Simulation summary

At the HISS level, a native oxygen interstitial (O$_{i}$) in monoclinic gallium oxide (spin-polarized, total moment 1 μB at charge state -1 and 0 μB at charge state -2, not the lowest-energy structure but a metastable one at charge state -2) (remark: one charge is never the lowest (negative U); one vibration describes it poorly; such barriers missed their lab check, and real ones can be far lower) shows a classical electron-capture energy barrier from the crossing of the configuration-coordinate curves, initial charge -1 of 0.13 eV and an activation barrier for capture of an electron at charge -1, Marcus model of 0.05 eV. According to DD-r2SCAN, a nitrogen-for-oxygen substitution (NO) in cubic yttrium oxide (Ia$\bar{3}$) (spin magnetic moments of 1 and 0 μB in charge states +2 and +1, respectively) (remark: one charge is never the lowest (negative U); the spin is unsure; such barriers missed their lab check, and real ones can be far lower) has a classical electron-capture energy barrier from the crossing of the configuration-coordinate curves, initial charge +2 of 1.81 eV and an activation barrier for capture of an electron at charge +2, Marcus model of 1.31 eV. According to DD-r2SCAN, a cobalt-for-lanthanum substitution (CoLa) in hexagonal lanthanum oxide (spin magnetic moments of 5 and 4 μB in charge states +1 and 0, respectively) (remark: the host also self-traps holes; such barriers missed their lab check, and real ones can be far lower) has a ΔE$_{b}$ for hole capture, q = 0 (classical, from potential energy curves along the configuration coordinate) of 0.02 eV and a nonradiative hole capture barrier in the Marcus approximation, charge state 0 before capture of 0.01 eV. According to HSE06, interstitial carbon paired with a substitutional antimony atom (C$_{i}$–Sb$_{Si}$) in diamond cubic silicon (spin magnetic moments of 1 and 0 μB in charge states 0 and -1, respectively) (remark: such barriers missed their lab check, and real ones can be far lower) has a classical electron-capture energy barrier from the crossing of the configuration-coordinate curves, initial charge 0 of 0.02 eV, an activation barrier for capture of an electron at charge 0, Marcus model of 0.01 eV and a nonradiative hole capture barrier in the Marcus approximation, charge state -1 before capture of 1.03 eV. At the HSE06 level, a native carbon interstitial paired with a scandium-for-silicon substitution (C$_{i}$–Sc$_{Si}$) in 4H-silicon carbide (P6$_{3}$mc) (quasi-cubic Si site, spin moment 0 μB in charge state -1 and 1 μB in charge state -2) (remark: such barriers missed their lab check, and real ones can be far lower) shows a classical electron-capture energy barrier from the crossing of the configuration-coordinate curves, initial charge -1 of 0.00 eV and an activation barrier for capture of an electron at charge -1, Marcus model of 0.00 eV. At the HISS level, Co on Ti's site in rutile TiO2 (P42/mnm) (net spin 2 μB at charge +1 and 1 μB at charge 0) (remark: one charge is never the lowest (negative U); the same atoms are lower as another defect; a lower electronic state was found; a real capture probably passes through an excited state; depends on the cell's size; the host also self-traps holes; from an extrapolated curve; such barriers missed their lab check, and real ones can be far lower) shows a ΔE$_{b}$ for hole capture, q = 0 (classical, from potential energy curves along the configuration coordinate) of 0.07 eV and a nonradiative hole capture barrier in the Marcus approximation, charge state 0 before capture of 0.04 eV. According to r2SCAN, a germanium-for-silicon substitution paired with a germanium-for-silicon substitution (GeSi–GeSi) in beta-silicon nitride (spin magnetic moments of 0 and 1 μB in charge states 0 and -1, respectively) (remark: one charge is never the lowest (negative U); the pair isn't bound at some charges; such barriers missed their lab check, and real ones can be far lower) has a ΔE$_{b}$ for hole capture, q = -1 (classical, from potential energy curves along the configuration coordinate) of 2.15 eV. At the HSE06 level, Ag on Si's site in α-quartz SiO2 (P3221) (net spin 1 μB at charge 0 and 0 μB at charge -1) (remark: a lower electronic state was found; from an extrapolated curve; such barriers missed their lab check, and real ones can be far lower) shows a ΔE$_{b}$ for hole capture, q = -1 (classical, from potential energy curves along the configuration coordinate) of 0.60 eV. According to r2SCAN, a silver-for-indium substitution (AgIn) in bixbyite indium oxide (Ia$\bar{3}$) (In sublattice position coordinated by 6 O atoms, mean separation 2.19 Å, total spin magnetization 0 μB (charge state 0), 1 μB (charge state -1)) (remark: such barriers missed their lab check, and real ones can be far lower) has a classical electron-capture energy barrier from the crossing of the configuration-coordinate curves, initial charge 0 of 0.12 eV and an activation barrier for capture of an electron at charge 0, Marcus model of 0.12 eV. At the HSE06 level, a strontium-for-zirconium substitution (SrZr) in monoclinic zirconia (spin magnetic moments of 1 and 0 μB in charge states -1 and -2, respectively) (remark: one charge is never the lowest (negative U); such barriers missed their lab check, and real ones can be far lower) shows a classical electron-capture energy barrier from the crossing of the configuration-coordinate curves, initial charge -1 of 0.83 eV. According to HSE06, a fluorine-for-arsenic substitution (FAs) in zinc-blende gallium arsenide (spin magnetic moments of 1 and 0 μB in charge states +1 and 0, respectively) (remark: one charge is never the lowest (negative U); it has rearranged away from the named sites; one vibration describes it poorly; such barriers missed their lab check, and real ones can be far lower) has a classical electron-capture energy barrier from the crossing of the configuration-coordinate curves, initial charge +1 of 0.06 eV and a ΔE$_{b}$ for hole capture, q = 0 (classical, from potential energy curves along the configuration coordinate) of 0.13 eV. According to r2SCAN, interstitial hydrogen paired with a tantalum-for-hafnium substitution (H$_{i}$–Ta$_{Hf}$) in ordered Hf$_{0.5}$Zr$_{0.5}$O$_{2}$ (Pc) (spin magnetic moments of 0 and 1 μB in charge states -2 and -3, respectively) (remark: such barriers missed their lab check, and real ones can be far lower) has a classical electron-capture energy barrier from the crossing of the configuration-coordinate curves, initial charge -2 of 0.11 eV.